| crystal | symmetry | functional | result |
|---|---|---|---|
| Li2ZrN2 | P-3m1 | r²SCAN | hole mass (in the ab plane) 0.44 m_e; hole mass (along c) 3.1 m_e |
| Y2Ni3CuGe4 | P-4m2 | r²SCAN | resistivity times mean free path along worst axis 18.3 ×10⁻¹⁶ Ω m² |